Computed values

a-InGaZnO4, O atom (bonded to 1 In, 1 Ga and 1 Zn at 1.83 to 2.12 Å), pristine, quenched model 7 / r²SCAN with semicore states (remark: such values missed their lab check; a learned potential made the glass) / ¹⁷O quadrupolar coupling constant C_Q: 5.19 MHz